Computed values

Within r2SCAN, Nb3SbTe3 (space group P63/m) is found to have an enthalpy of formation of -0.50 eV per atom. Within Boltzmann equation in PBEsol, Hg3CdTe4 (space group P-43m) (temperature: 300) is found to have a PBEsol-BTE average phonon linewidth normalized by frequency at 300 K of 3.90 % and a relative contribution of phonon coherences to the lattice thermal conductivity at 300 K (BTE, PBEsol) of 5.84 %. Within Boltzmann equation in r2SCAN, CuCd2GaTe4 (space group I-42m) is found to have a wave-like tunneling fraction of the lattice thermal conductivity at 300 K from the Boltzmann transport equation with r2SCAN of 2.24 %, an anisotropy factor κ_lat(max)/κ_lat(min) at T = 300 K from the BTE with the r2SCAN meta-GGA of 1.10, a smallest principal value of the lattice thermal conductivity tensor at 300 K from the Boltzmann transport equation with r²SCAN of 4.11 W m-1 K-1, a mean phonon Γ/ω at 300 K (r2SCAN BTE) of 1.74 % and a r2SCAN BTE lattice thermal conductivity at 300 K, averaged over x, y and z of 4.38 W m-1 K-1. Within r2SCAN, YZr4N4 (space group I4/m) is found to have a mean interband contribution to Im ε between 800 and 2500 nm of 38.6, an average C_abs/V of a small sphere in water (λ = 700–1350 nm) of 5.5 μm² per μm³ and an average C_abs/V of a small sphere in water (λ = 400–700 nm) of 27.1 μm² per μm³.